According to PBEsol, MoS2: monolayer MoS2 with 1 H added and 3 Mo removed, structure d930fa has an E − E_start of -1.78 eV.
According to DFT (r2SCAN), hexagonal lanthanum chloride has a magnetic moment of 0.0 μB per atom.
At the DFT (r2SCAN) level, Gd2La2Ba3O9 (space group R3, rhombohedral) shows a ρ of 6.38 g cm⁻³, an energy relative to the most stable decomposition products of 30 meV atom⁻¹ and a cohesive energy of 6.31 eV per atom.
At the DFT (r2SCAN) level, Si: silicon with 2 C added and 4 Si removed, in charge state −2, structure 40d60c shows an E − E_start of -0.96 eV.